DFT results

compound & space group & case & method & result \\
\hline
4H-silicon carbide & - & (Sc$_{\mathrm{Si}}$ + Ti$_{\mathrm{Si}}$) complex, 4H polytype, charge -1, on the Si site with 4 C at 1.88 to 1.89 Å, atom: Sc with 4 C at 2.10 to 2.14 Å, part of the defect & r²SCAN & ground-state Bader charge of Sc 1.70 e \\
TaN (tantalum nitride) & P$\bar{6}$2m, #189 & vacancy-mediated migration of Sc, substitutional on the Ta site, paired with V_Ta & r²SCAN & Bader charge on Sc at the saddle point 1.77 e; transition-state scandium magnetic moment 0 μB; V$_{rel}$ (saddle point) 1.5 Å³; shortest Sc-N interatomic distance at the saddle point 2.16 Å \\